Formula  System  Method  Breaking molybdenum–iodine bond distance [angstrom]  Mayer bond order of the breaking Mo–I bond  Breaking silicon–hydrogen bond distance [angstrom]  Mayer bond order of the breaking Si–H bond  r(Mo–H) for the bond being formed [angstrom]  BO_Mayer(Mo–H) of the forming bond
activated complex through which MoI4 and SiH2Cl2 exchange ligands in the gas phase to form MoHI3 and SiHCl2I  triplet PES  ωB97X-V  2.86  0.69  1.61  0.52  1.83  0.38